Computed values

When a-SiC<sub>0.754</sub> (mass density 2.564 g cm⁻³) is calculated with r2SCAN+rVV10 (remark: a learned potential made the glass), the Young's modulus E is 214 GPa, the avg. bond length is 1.994 angstrom, the energy of formation from the elements is 0.227 eV/atom and the calculated pressure is -8.2 GPa.
When a-Ta–Hf–Ti–O (21.4 at.% Ta, 6 at.% Hf, 2.4 at.% Ti and 70.2 at.% O) is calculated with r2SCAN+rVV10 (remark: a learned potential made the glass), the mass density ρ<sub>m</sub> is 7.476 g cm⁻³, the Young's modulus E is 92.1 GPa, the mean cation coordination number is 5.72, the avg. bond length is 1.985 angstrom and the energy of formation from the elements is -3.15 eV/atom.
When a-Hf–Sc–O (26.1 at.% Hf, 8.7 at.% Sc and 65.2 at.% O) is calculated with r2SCAN+rVV10 (remark: a learned potential made the glass), the mass density ρ<sub>m</sub> is 8.212 g cm⁻³, the Young's modulus E is 139 GPa, the mean cation coordination number is 6.24, the avg. bond length is 2.104 angstrom and the energy of formation from the elements is -3.75 eV/atom.
We ran r2SCAN+rVV10 on a-SiC<sub>0.493</sub> (mass density 2.599 g cm⁻³) (remark: a learned potential made the glass) and found that its Young's modulus E is 186 GPa, its avg. bond length is 2.079 angstrom, its energy of formation from the elements is 0.232 eV/atom and its calculated pressure is -5.0 GPa.
When amorphous Nb78Ga15Ti7 oxide is calculated with r2SCAN with HSE06's shift (remark: a learned potential made the glass), the theoretical Tauc-plot optical bandgap is 4.19 eV and the index of refraction (n) for 633 nm light is 2.131.
When a-Sn–Al–Zn–O (22.6 at.% Sn, 11.5 at.% Al, 1.8 at.% Zn and 64.2 at.% O) is calculated with r2SCAN+rVV10 (remark: a learned potential made the glass), the mass density ρ<sub>m</sub> is 5.713 g cm⁻³, the Young's modulus E is 144 GPa, the mean cation coordination number is 5.49, the avg. bond length is 1.998 angstrom and the energy of formation from the elements is -2.16 eV/atom.
We ran r2SCAN on amorphous Ta89Al6Zr5 oxide (remark: a learned potential made the glass) and found that its static relative permittivity is 18.2.
We ran r2SCAN+rVV10 on amorphous Si54N46 at 2.952 g/cm³ (remark: a learned potential made the glass) and found that its Young's modulus E is 229 GPa, its average coordination number is 3.54, its avg. bond length is 1.870 angstrom, its energy of formation from the elements is -0.751 eV/atom and its calculated pressure is 1.5 GPa.